At the DFT (LDA) level, UPS (I4/mmm, tetragonal) (remark: doubtful: it includes the strain energy of another functional's geometry) shows a formation energy of -1.23 eV/atom.
According to MACE-MPA-0 (machine-learned potential), Sc2CoIn8 (P4/mmm) has a formation energy of -0.24 eV/atom.
According to DFT (r2SCAN), wolframite-type MnMoO$_{4}$ (P2/c, monoclinic) (remark: not the ground state) has a formation energy of -2.21 eV/atom. In the lab, MnMoO4 (C2/m) shows a formation enthalpy of -290.7 kcal/mol (298 K).
According to MACE-MPA-0 (machine-learned potential), Zn$_{5}$CdSnO$_{8}$ (Immm, orthorhombic) has a formation energy of -1.42 eV/atom.
According to DFT (PBEsol), BeSiP$_{2}$ (Amm2, orthorhombic) has a formation energy of -0.30 eV/atom.
According to TM, TiNi$_{4}$Zn$_{2}$Ge (Immm, orthorhombic) (remark: doubtful: it includes the strain energy of another functional's geometry) has a formation energy of -0.36 eV/atom.
At the DFT (r2SCAN) level, La3Cr2N6 (I4/mmm) (spins ferromagnetic) shows a formation energy of -1.23 eV/atom.
At the r2SCAN-L level, YCu$_{2}$Ga$_{2}$ (P4/nmm, tetragonal) (remark: doubtful: it includes the strain energy of another functional's geometry) shows a formation energy of -0.45 eV/atom.
According to DFT (r2SCAN), KLiSe (P4/nmm) has a formation energy of -1.42 eV/atom.
According to DFT (LDA), HfCu4Zn (F-43m) (remark: doubtful: it includes the strain energy of another functional's geometry) has a formation energy of -0.18 eV/atom.
At the AM05 level, GaAlPSb (P2/m, monoclinic) (remark: doubtful: it includes the strain energy of another functional's geometry) shows a formation energy of -0.01 eV/atom.
At the MS1 level, BaScCuTe$_{2}$Se (Cmc2$_{1}$, orthorhombic) (remark: doubtful: it includes the strain energy of another functional's geometry) shows a formation energy of -1.35 eV/atom.
At the DFT (r2SCAN) level, NbV4Co (F-43m) (remark: doubtful) shows a formation energy of 0.18 eV/atom.
At the hybrid DFT (HSE06) level, Nb$_{3}$WCo$_{2}$Si$_{4}$ (C2, monoclinic) shows a formation energy of -0.55 eV/atom.
According to PET-MAD-S 1.6 (machine-learned potential), In$_{3}$GaAl$_{3}$P$_{7}$ (R3m, rhombohedral) has a formation energy of -0.52 eV/atom.
At the WC level, ordered Sn$_{0.4}$Si$_{0.2}$Ge$_{0.4}$ (Cm, monoclinic) (remark: doubtful: it includes the strain energy of another functional's geometry) shows a formation energy of 0.08 eV/atom.
At the MACE-MPA-0+D3(BJ) (machine-learned potential) level, CsLiTeBr$_{4}$Cl$_{2}$ (C2, monoclinic) shows a formation energy of -1.32 eV/atom.
According to vdW-DF-C09, K$_{2}$BaIrO$_{4}$ (I$\bar{4}$m2, tetragonal) (remark: doubtful: it includes the strain energy of another functional's geometry) has a formation energy of -1.83 eV/atom.
According to LAK, HfSn$_{2}$S$_{6}$ (P$\bar{3}$1m, trigonal) (remark: doubtful: it includes the strain energy of another functional's geometry) has a formation energy of -0.89 eV/atom.
At the DFT (r2SCAN) level, EuCu$_{4}$P$_{3}$ (P4/mmm, tetragonal) shows a formation energy of -0.52 eV/atom.
At the DFT (PBEsol) level, Cu$_{2}$C$_{2}$N$_{2}$SeS (Pm, monoclinic) shows a formation energy of 0.23 eV/atom.
At the DFT (PBEsol) level, In$_{2}$CdTe$_{2}$ (P2$_{1}$/m, monoclinic) shows a formation energy of -0.15 eV/atom.
According to DFT (r2SCAN), epsilon1-Cu$_{3}$Ge has a formation energy of 0.01 eV/atom.
At the WC level, VCrMnGe (F$\bar{4}$3m, cubic) (remark: doubtful: it includes the strain energy of another functional's geometry) shows a formation energy of -0.21 eV/atom.
At the SOGGA level, SrGeCl$_{6}$ (R$\bar{3}$m, rhombohedral) (remark: doubtful: it relaxed to a cell whose proportions differ from the given one's by over 8%) shows a formation energy of -1.41 eV/atom.
At the r2SCAN+rVV10 level, MnCoLiAu$_{6}$ (Cm, monoclinic) (remark: doubtful: it includes the strain energy of another functional's geometry) shows a formation energy of -0.15 eV/atom.
According to RPA@r2SCAN, HfV$_{3}$CN$_{2}$ (Imm2, orthorhombic) has a formation energy of -0.91 eV/atom.
According to SOGGA11, Hf$_{6}$PtSn (P3, trigonal) (remark: doubtful: it includes the strain energy of another functional's geometry) has a formation energy of -0.45 eV/atom.
According to rSCAN, In$_{2}$Al$_{6}$As$_{7}$Bi (P3m1, trigonal) (remark: doubtful: it includes the strain energy of another functional's geometry) has a formation energy of -0.46 eV/atom.
According to DFT (LDA), MoNi2Cu (P4/mmm) (remark: doubtful: it includes the strain energy of another functional's geometry) has a formation energy of 0.00 eV/atom.
At the r2SCAN+rVV10 level, Ge2O3 (Pnma) shows a formation energy of -1.53 eV/atom.
At the MACE-MPA-0 (machine-learned potential) level, Hf$_{5}$Os$_{4}$Co (P4/mmm, tetragonal) shows a formation energy of -0.64 eV/atom.